Computed values

monoclinic Sc3AsOS2 [C2/m]
functional: GGA-PBEsol
density of states within about 0.4 eV of the Fermi energy: 0.246 states/eV per atom

orthorhombic CaCu4SbAs [Cmmm], at 6 GPa
functional: GGA-PBEsol
calculated bandgap: 0.00 eV

orthorhombic ZrMnIr [Imma]
functional: DFT-LDA
density of states within about 0.2 eV of the Fermi energy: 1.026 states/eV per atom
maximum local spin moment: 1.838 Bohr magnetons

monoclinic Pt3Ni3Ge4 [Cm]
functional: AM05
remark: doubtful: it includes the strain energy of another functional's geometry
enthalpy of formation: -0.40 eV per atom

HfZrVS6 [R3], on the lattice of HfZrVSe6
functional: rev-vdW-DF2
average distance from each atom to its closest neighbor: 2.466 angstrom
mean bond length between the S site and its 3 nearest neighbours: 2.524 angstrom

HfPdSi [Pnma], +3% biaxial strain in the (001) plane
functional: HSE03
calculated bandgap: 0.00 eV

orthorhombic PtCuPTe2 [Cmc21]
functional: MS2
density of states within about 0.2 eV of the Fermi energy: 0.218 states/eV per atom

Mg3Cd2ZnSe6 [P-4m2]
functional: PET-MAD-S 1.6 (machine-learned potential)
atomic volume: 26.5 Å³/atom

Cs3BiAs6Se12 [P-3]
functional: r²SCAN+rVV10
remark: doubtful: it includes the strain energy of another functional's geometry
enthalpy of formation: -0.52 eV per atom

tetragonal La2NAs [P4/nmm]
functional: SevenNet-0 (machine-learned potential)
atomic volume: 24.8 Å³/atom

YTiVIr2 [I-4m2], on the lattice of YTiNbIr2
functional: TM
density of states within about 0.2 eV of the Fermi energy: 0.772 states/eV per atom

monoclinic La3Cu2Sn4 [C2/m], +2% (100) biaxial strain, out-of-plane dimension fixed
functional: GGA-PBEsol
density of states within about 0.2 eV of the Fermi energy: 0.430 states/eV per atom
E_strained − E_unstrained: 11.80 meV per atom
average in-plane stress (tensile positive): 3.495 GPa

V3Sb2 [R-3m]
functional: r²SCAN
atomic volume: 17.8 Å³/atom

ZrTi5S8 [Cmmm]
functional: GGA-PBEsol
density of states within about 0.4 eV of the Fermi energy: 0.668 states/eV per atom

Ca2VO4 [Pbam], spins ferromagnetic
functional: DFT-LDA
maximum local spin moment: 0.758 Bohr magnetons

MgSc2N [P63/mmc], +3% biaxial strain in the (0001) plane
functional: GGA-PBEsol
density of states within about 0.2 eV of the Fermi energy: 0.990 states/eV per atom
E_strained − E_unstrained: 19.78 meV per atom
average in-plane stress (tensile positive): 5.936 GPa